Simulation summary

rhombohedral AlLaO₃, interstitial Au
functional: DD-RSH-CAM
remark: the guest may have taken a host atom's site
d_NN(Au–Al) at q = -1: 2.33 angstrom

4H-CSi, substitutional Mg on the Si site paired with substitutional Cl on the C site, lowest-energy configuration for each charge state
functional: r²SCAN
remark: not checked against measurements
lowest principal elastic dipole moment at charge -1 and E_F = E_v (positive sign: defect expands the lattice): 18.8 eV
intermediate principal component of the defect elastic dipole in charge state -1, Fermi energy at the valence-band maximum, positive for a defect that expands the host: 27.3 eV
highest principal component of the elastic dipole tensor, P_max (charge state -1, Fermi level at the valence band maximum, positive for expansion of the host): 30.0 eV

m-O₂Zr, substitutional Ag on the Zr site, q = -2, S = 1/2, approximately C1 symmetry
functional: r2SCAN on HSE06 geometries
combined contribution of all silver atoms to the net spin magnetisation: 0.48 electrons
combined contribution of all oxygen atoms to the net spin magnetisation: 0.50 electrons
combined contribution of all zirconium atoms to the net spin magnetisation: 0.02 electrons

SiO₂(101) (α-cristobalite, 4.9 single silanols/nm²), reaction O-AlCl2* + N2H4 → O-AlCl(NHNH2)* + HCl (co-reactant's ligand exchange; following O-H* + AlCl3 → O-AlCl2* + HCl; the grafted Al is bonded to one O and one OH of the surface), computational cell spanning 1.63 nm^2
functional: RPBE//r2SCAN+rVV10
remark: r2SCAN+rVV10 missed its lab check on barriers; the products lie above the transition state; the saddle covers only part of the step
energy barrier relative to the adsorbed reactants: 1.52 eV
TS energy relative to isolated reactants: 0.64 eV
overall activation energy (maximum energy increase from any state to any later state, including desorption): 1.68 eV